Computed values

Experiment gives ZrS2 (1T, P-3m1) a band gap of 1.68 eV. r²SCAN + SOC predicts that ZrS2 (No. 166) has a r2SCAN band gap with spin-orbit coupling of 1.15 eV.